{"compound": "Hf2 Mo1 Si2 Ti1", "space_group": "No. 11", "system": "(010) in-plane biaxial strain of +2.4%", "method": "WC", "density of states within about 0.4 eV of the Fermi energy [states/eV per atom]": 0.626, "maximum site-projected spin moment [μ_B]": 0.000}